Simulation summary

Within r²SCAN+U, Ba2Cr2CsF11 (I4/mmm, #139) is found to have a maximum local magnetic moment of 2.39 μ_B, a spontaneous magnetization of 0.00 T and a magnetic energy difference ΔE = E_other − EFM (lowest-energy other order) of -10 meV per magnetic atom.
CoO5Ra3 (P63mc, #186) was studied in r²SCAN+U, where its maximum local magnetic moment equals 2.95 μ_B, its spontaneous magnetization equals 0.00 T and its magnetic energy difference ΔE = E_other − EFM (lowest-energy other order) equals -10 meV per magnetic atom.
Within GGA-PBE, cubic LaCoO3 (Pm-3m) is found to have a maximum local magnetic moment of 1.29 μ_B, a spontaneous magnetization of 0.31 T, a magnitude of the spin polarization at the Fermi level of 84 % and a magnetic energy difference ΔE = E_other − EFM (lowest-energy other order) of 52 meV per magnetic atom. Experiment gives LaCoO3 (phase not stated) a saturation moment per atom of 0.14 μB (epitaxial film under tensile strain).
CoNiO4Si (Imma, #74) was studied in r²SCAN+U, where its maximum local magnetic moment equals 2.61 μ_B, its spontaneous magnetization equals 0.00 T and its magnetic energy difference ΔE = E_other − EFM (lowest-energy other order) equals -1 meV per magnetic atom.
Mn4GeSe2 (I4/mmm) was studied in r²SCAN, where its maximum local magnetic moment equals 4.03 μ_B, its spontaneous magnetization equals 0.00 T and its magnetic energy difference ΔE = E_other − EFM (lowest-energy other order) equals -367 meV per magnetic atom.
Fe2S3 (C2/m, #12) was studied in r²SCAN, where its maximum local magnetic moment equals 3.47 μ_B, its spontaneous magnetization equals 0.00 T and its magnitude of the spin polarization at the Fermi level equals 7 %.
AgBa2NiO4 (Cmmm, #65) was studied in r²SCAN, where its maximum local magnetic moment equals 0.78 μ_B and its spontaneous magnetization equals 0.00 T.
Within GGA-PBE, B2CeCo2N (I4/mmm, #139) is found to have a maximum local magnetic moment of 0.30 μ_B, a spontaneous magnetization of 0.07 T, a magnitude of the spin polarization at the Fermi level of 50 % and a magnetic energy difference ΔE = E_other − EFM (lowest-energy other order) of 2 meV per magnetic atom.
BeCeIr2Si (P4/nmm, #129) was studied in GGA-PBE, where its maximum local magnetic moment equals 0.52 μ_B, its spontaneous magnetization equals 0.10 T, its magnitude of the spin polarization at the Fermi level equals 32 % and its magnetic energy difference ΔE = E_other − EFM (lowest-energy other order) equals 4 meV per magnetic atom.
Li6VCl8 (Fm-3m) was studied in GGA-PBE, where its maximum local magnetic moment equals 2.42 μ_B, its spontaneous magnetization equals 0.00 T and its magnetic energy difference ΔE = E_other − EFM (lowest-energy other order) equals -1 meV per magnetic atom.
CuF7V (Imma, #74) was studied in r²SCAN+U, where its maximum local magnetic moment equals 0.76 μ_B, its spontaneous magnetization equals 0.00 T and its magnetic energy difference ΔE = E_other − EFM (lowest-energy other order) equals -29 meV per magnetic atom.
Within r²SCAN, Th3P4-type Gd3S4 is found to have a maximum local magnetic moment of 6.98 μ_B, a spontaneous magnetization of 0.00 T, a magnitude of the spin polarization at the Fermi level of 0.0 % and a magnetic energy difference ΔE = E_other − EFM (lowest-energy other order) of -11 meV per magnetic atom.
Within r²SCAN+rVV10, EuFI (R-3m, #166) (remark: the magnetic order is undecided) is found to have a maximum local magnetic moment of 6.72 μ_B, a spontaneous magnetization of 0.97 T and a magnetic energy difference ΔE = E_other − EFM (lowest-energy other order) of 0.0 meV per magnetic atom.
MgVO3 (R3c) was studied in r²SCAN (remark: the magnetic order is undecided), where its maximum local magnetic moment equals 0.83 μ_B, its spontaneous magnetization equals 0.24 T, its magnitude of the spin polarization at the Fermi level equals 100 % and its magnetic energy difference ΔE = E_other − EFM (lowest-energy other order) equals 1.3 meV per magnetic atom.
La2FeCrO6 (P21/c) was studied in r²SCAN+rVV10, where its maximum local magnetic moment equals 3.85 μ_B, its spontaneous magnetization equals 0.20 T and its magnetic energy difference ΔE = E_other − EFM (lowest-energy other order) equals -66 meV per magnetic atom.
I4MgV (R-3m, #166) was studied in r²SCAN+rVV10 (remark: the magnetic order is undecided), where its maximum local magnetic moment equals 2.70 μ_B, its spontaneous magnetization equals 0.18 T and its magnetic energy difference ΔE = E_other − EFM (lowest-energy other order) equals 0.0 meV per magnetic atom.
Within r²SCAN+U, SrMnF6 (R-3m) is found to have a maximum local magnetic moment of 2.49 μ_B, a spontaneous magnetization of 0.35 T and a magnetic energy difference ΔE = E_other − EFM (lowest-energy other order) of 0.0 meV per magnetic atom.
F4NiRb (P4/mmm, #123) was studied in r²SCAN+U (remark: the magnetic order is undecided), where its maximum local magnetic moment equals 0.87 μ_B and its spontaneous magnetization equals 0.00 T.
Fe2Se3 (Cc) was studied in BEEF-vdW, where its maximum local magnetic moment equals 3.10 μ_B, its spontaneous magnetization equals 0.00 T and its magnetic energy difference ΔE = E_other − EFM (lowest-energy other order) equals -478 meV per magnetic atom.
Within r²SCAN, CuF6LiNa2 (Fm-3m, #225) is found to have a maximum local magnetic moment of 1.23 μ_B, a spontaneous magnetization of 0.00 T and a magnetic energy difference ΔE = E_other − EFM (lowest-energy other order) of -7.1 meV per magnetic atom.
Within r²SCAN+U, Fe4K13O17 (I4, #79) is found to have a maximum local magnetic moment of 2.32 μ_B, a spontaneous magnetization of 0.21 T and a magnetic energy difference ΔE = E_other − EFM (lowest-energy other order) of 1 meV per magnetic atom.
FeMoO6Ra2 (I4/mmm, #139) was studied in r²SCAN (remark: the magnetic order is undecided), where its maximum local magnetic moment equals 3.63 μ_B, its spontaneous magnetization equals 0.34 T, its magnitude of the spin polarization at the Fermi level equals 100 % and its magnetic energy difference ΔE = E_other − EFM (lowest-energy other order) equals 1 meV per magnetic atom.
Within r²SCAN+U+rVV10, K2V2HCl5 (Amm2) is found to have a maximum local magnetic moment of 1.92 μ_B and a spontaneous magnetization of 0.00 T.
CuFeLu2O5 (Pmn21, #31) was studied in r²SCAN, where its maximum local magnetic moment equals 3.71 μ_B, its spontaneous magnetization equals 0.00 T and its magnetic energy difference ΔE = E_other − EFM (lowest-energy other order) equals -226 meV per magnetic atom.